DFT results

According to r2SCAN with HSE06 band edges, Pd_In in InAl₇N₈ [Cm, monoclinic] (an ordered alloy, with chemical potentials relative to the elements of -1.53 eV for Pd and 0 eV for In) (remark: an unsure finite-size correction; not checked against measurements) has an E_f(q = -3, EF = E_VBM) of 15.90 eV.